Calculated properties

Task: estimate the r2SCAN+rVV10 result for tetragonal MgZnNiPtS4 [P4/nmm, #129].
Answer: cell volume per atom 16.1 Å^3/atom

Task: estimate the DFT (r2SCAN) result for rhombohedral La2Ni17 [R-3m, #166].
Answer: cell volume per atom 12.8 Å^3/atom